First-principles data

DD-PBE0 on HSE06 geometries predicts that a vacancy of N next to interstitial H in wurtzite GaN [P63mc] (charge +1, spin 1/2, about Cs symmetry, nucleus: Ga with 1 H at 1.79 Å and 3 N at 1.90 to 1.93 Å, 3.43 Å from the atom with the most spin) (remark: this charge is never the stable one) has a ⁶⁹Ga quadrupolar coupling constant CQ of 55.2 MHz and a net spin within the atom's Voronoi cell of 0.010 electrons.